Computed values

PBEsol on HSE06 geometries run on diamond cubic silicon [#227], vacancy next to an In substitutional (V_Si–In_Si), charge 0, spin 1/2, about C2h symmetry, nucleus: Si with 4 Si at 2.36 to 2.38 Å, 3.93 Å from the atom with the most spin, mean of 2 alike (remark: sensitive to the k-mesh) finished: net spin on the atom (in its Voronoi cell) = 0.012 electrons